DFT results

According to MACE-MPA-0 (machine-learned potential), Be2Hg2ZnTe5 (space group #119) has a bulk modulus of 47 GPa.

According to PBEsol, Cd2MgSSe2 (space group #164) has a bulk modulus of 73 GPa.

According to HSE06, SrAg4Ge3 (space group #123) (at the lattice parameters of SrZn4Ge3) has a bulk modulus of 93 GPa.

According to PET-OMat-S (machine-learned potential), HgSnBi2 (space group #221) has a bulk modulus of 32 GPa.

According to PET-OMat-S (machine-learned potential), Sc3CoGa3Ge2 (space group #189) has a bulk modulus of 94 GPa.

According to PET-OMat-S (machine-learned potential), YMnFeSi2 (space group C2) has a bulk modulus of 129 GPa.

According to PET-OMat-S (machine-learned potential), Zr6FeCu5 (space group #71) has a bulk modulus of 119 GPa.

According to SevenNet-l3i5 (machine-learned potential), KScSSe (space group #160) has a bulk modulus of 46 GPa.

According to HSE06, LiIrS2 (space group #164) has a bulk modulus of 83 GPa.

At the PBEsol level, K2Na2PoSe (space group #129) shows a bulk modulus of 18 GPa.

At the PET-OMat-S (machine-learned potential) level, VRuCu2 (space group P4/mmm) shows a bulk modulus of 198 GPa.

According to rVV10, HfVSeTe3 (space group #6) has a bulk modulus of 34 GPa.

According to PET-OMAD-S (machine-learned potential), Cu6SnWSe8 (space group #216) has a bulk modulus of 52 GPa.

At the r2SCAN level, TaTi5Pt2 (space group P-4m2) shows a bulk modulus of 182 GPa.

At the MACE-MPA-0 (machine-learned potential) level, Y4HfPt5 (space group #123) shows a bulk modulus of 116 GPa.

At the rigid-ion Morse (force field) level, SrLi2O2 (space group #141) shows a bulk modulus of 61 GPa.

According to PET-OMat-S (machine-learned potential), SnHg5S6 (space group #10) has a bulk modulus of 38 GPa.

At the r2SCAN level, La2CoLiC (space group #123) shows a bulk modulus of 76 GPa.

According to r2SCAN, V2CrMn3 (space group #166) has a bulk modulus of 262 GPa.

At the r2SCAN level, CsCN (space group #59) shows a bulk modulus of 12 GPa.

According to MACE-MPA-0 (machine-learned potential), Pd7Co (space group #139) (remark: not the ground state) has a bulk modulus of 152 GPa.

According to r2SCAN+D3(BJ), Ti2Re2S7Te (space group #6) (at the lattice parameters of W2Re2S7Te) has a bulk modulus of 54 GPa.

According to HSE06, Sc2InS (space group R-3m) has a bulk modulus of 82 GPa.

According to GFN1-xTB (tight binding), RePd12 (space group #204) has a bulk modulus of 132 GPa.

According to SevenNet-l3i5 (machine-learned potential), CaRhO (space group #131) has a bulk modulus of 67 GPa.

According to PET-MAD-S 1.6 (machine-learned potential), Sr4Zn3Ga (space group Pmm2) has a bulk modulus of 28 GPa.

According to PBEsol, MnZnF4 (space group #2) (remark: not the ground state) has a bulk modulus of 91 GPa.

According to PBEsol, SrCaNI (space group #186) has a bulk modulus of 51 GPa.

According to MACE-MPA-0 (machine-learned potential), Ru4Si3Ge (space group #146) has a bulk modulus of 171 GPa.

At the PET-MAD-S 1.6 (machine-learned potential) level, ScRhIn5 (space group #123) shows a bulk modulus of 71 GPa.

According to PBEsol, Li2Al2SiS6 (space group Cc) has a bulk modulus of 34 GPa.

According to EAM (force field), Fe6PtPd (space group C2/m) (C2/m order) has a bulk modulus of 147 GPa.